Calculations on Sr₂FeF₆ (P2₁/c, no. 14) with r2SCAN+U yield an absolute difference between majority- and minority-spin VBM energies of 1.53 eV and a CBM offset between the two spin channels of 0.26 eV.
Calculations on Sr₂Ag₇In (P4̄m2, no. 115) with r2SCAN meta-GGA yield a Re εr at 633 nm wavelength of -14 and an ε″(633 nm) of 8.1.
With r2SCAN meta-GGA, we obtain for Fe₂Co₅Ge (Pbam, no. 55) a n(Ge 4p) per atom summed over filled states of 3.3 and a centre of gravity of the occupied Ge 4p states with respect to the Fermi energy of -4.88 eV.
With r2SCAN+rVV10, we obtain for BaAu3Sb (Cmcm) a cell volume per atom of 25 Å^3/atom.
Calculations on BaPd₂F₈ (C2/m, no. 12) with r2SCAN meta-GGA yield a cell volume per atom of 16 Å^3/atom.
With r2SCAN meta-GGA, we obtain for CaEuP₂O₇ (P1̄, no. 2) a n(O 2p) per atom summed over filled states of 4.9 and an O 2p-band center vs. VBM (occupied states) of -7.29 eV.
With r2SCAN meta-GGA, we obtain for Ba₂ZnB₆O₁₂ (P1̄, no. 2) a mean atoms-in-molecules (AIM) basin volume for Ba of 24.6 Å³, a mean atoms-in-molecules (AIM) basin volume for Zn of 11.1 Å³, a mean atoms-in-molecules (AIM) basin volume for B of 1.5 Å³ and a mean atoms-in-molecules (AIM) basin volume for O of 15.8 Å³.
Calculations on TbCo₁₂B₆ (R3̄m, no. 166) with r2SCAN meta-GGA yield a μ_net without 4f moments of 9.57 μB per formula unit, a μ₀M (excl. 4f moments) of 0.60 T and a Fermi-level spin polarization in percent (4f moments excluded) of -30.
With r2SCAN+rVV10, we obtain for BaIn₂As₂ (P2/m, no. 10) an effective mass of electrons at an angle of 6° to the crystallographic c axis of 0.28 m₀ and an electron effective mass perpendicular to that direction of 0.10 m₀.
With r2SCAN meta-GGA, we obtain for La₂Bi₂Ti₃O₁₂ (I4/mmm, no. 139) a n(Bi 6p) per atom summed over filled states of 1.3, a Bi 6p-band center vs. VBM (occupied states) of -3.53 eV, a n(Ti 3d) per atom summed over filled states of 2.0, a Ti 3d-band center vs. VBM (occupied states) of -3.07 eV, a n(O 2p) per atom summed over filled states of 4.9 and an O 2p-band center vs. VBM (occupied states) of -2.21 eV.
Calculations on Sr₂Mg₁₂Pd₇ (P6̄, no. 174) with r2SCAN meta-GGA yield a n(Pd 4d) per atom summed over filled states of 9.7 and a centre of gravity of the occupied Pd 4d states with respect to the Fermi energy of -3.17 eV.
Calculations on Ca₂Co₃Ir₂B₄ (Fmmm, no. 69) with r2SCAN meta-GGA yield an incompressibility of 172 GPa.